First-principles data

Calculations on the band of the O-H stretch of OH bonded to Hf (one mode per cell) at the reacting site after the step (O)2Hf(NEtMe)2* + H2O → (O)2Hf(NEtMe)(OH)* + HNEtMe (earlier: Hf(NEtMe)4 binds at O-H and loses NEtMe as HNEtMe, then the grafted group loses NEtMe as HNEtMe to another O-H) on amorphous SiO2 with 4.1 OH per nm² (1.5 nm² cell) with rev-vdW-DF2 (remark: one small patch, and a learned potential made the glass; the product may have lower forms) yield an average length of the stretching bonds of 0.966 angstrom.